First-principles data

At the r2SCAN-D4/SMD//B3LYP-D4 level, SiH2(OH)–GeH3 + H2O (aqueous Si–Ge cleavage, SiGe cluster model) (+3 explicit H2O, pure H2O, associative) (remark: this method missed its lab check; the change with temperature is unreliable; ωB97M-V's barriers for Ge and SiGe are far above those from measured etch rates) shows a log10 of the Eyring rate constant per bond (s⁻¹) in pure water at 80 °C of -0.1 and a log10 of the Eyring rate constant per bond (s⁻¹) in pure water at 160 °C of 0.8.

According to LC-ωPBE-D3(BJ)/SMD//B3LYP-D4, the aqueous cleavage of the Si-H bond of Si(SiH3)3-H (a cluster model of silicon) by HF with H3O⁺ (3 additional explicit water molecules, 1 M preassociated etchant, direct pathway without adduct formation) (remark: this method missed its lab check; the change with temperature is unreliable) has a log10(k_Eyring/s⁻¹) per bond at 80 °C with 1 mol/L pre-associated etchant of -6.0.

At the r2SCAN-D4/SMD//B3LYP-D4 level, the aqueous cleavage of the Si-O bond of Si(OSiH3)2(CH3)-OSiH3 (a cluster model of a low-k organosilicate) by H3PO4 with H3O⁺ (3 further explicit waters, etchant at 1 mol/L, its parts already together, direct path with no adduct) (remark: this method missed its lab check; the change with temperature is unreliable) shows a log10(k_Eyring/s⁻¹) per bond at 80 °C with 1 mol/L pre-associated etchant of 0.7 and a log10(k_Eyring/s⁻¹) per bond at 160 °C with 1 mol/L pre-associated etchant of 1.2.

According to r2SCAN-D4/SMD//B3LYP-D4, the rupture of the Si–N linkage of Si(NH2)3-NHSiH3, a molecular model of silicon nitride, by F⁻ together with NH4⁺ in aqueous medium (1 M pre-complexed etchant, +3 explicit H2O, associative route) (remark: this method missed its lab check; the change with temperature is unreliable; probably overstates the barrier, as another protonated group would leave first; ωB97M-V's Si-N barriers are far below those from measured etch rates) has a log10(k_Eyring/s⁻¹) per bond at 80 °C with 1 mol/L pre-associated etchant of 4.1.